Within r²SCAN+rVV10, Tl(0001) on a NaCl(110) (rock salt structure) substrate is found to have an interface distance d<sub>int</sub> of 3.03 Å.
Within r²SCAN+rVV10, Pt<sub>3</sub>Sn(111) on a LaOCl(001) (matlockite structure) substrate is found to have an interface distance d<sub>int</sub> of 2.98 Å.